formula  symmetry  system  functional  result
NbB2 (niobium diboride)  P6/mmm, no. 191  vacancy-mediated vanadium diffusion, on Nb's site, paired with a vacancy of Nb  RPBE on r2SCAN geometries  magnetic moment of V in the lowest-energy state 0.41 μ_B
OsAl  Pm-3m, no. 221  vanadium-for-Os substitution  PBEsol on r2SCAN geometries  local magnetic moment on V 0 μ_B
Ti2AlN  P63/mmc  V migration by the vacancy mechanism, on Al's site, paired with a vacancy of Al  RPBE on r2SCAN geometries  magnetic moment of V in the lowest-energy state 1.27 μ_B